Hf2PtSe4Te2, sheet by DFT (r2SCAN) => calculated maximum gap around the Fermi energy 0.382 eV, calculated ε(lowest unoccupied) − ε(highest occupied) 0.382 eV
CaAgRhH6 (F-43m), Ni substituting for Rh, 1 in 4 by SCAN => calculated maximum gap around the Fermi energy 2.108 eV, calculated ε(lowest unoccupied) − ε(highest occupied) 0.000 eV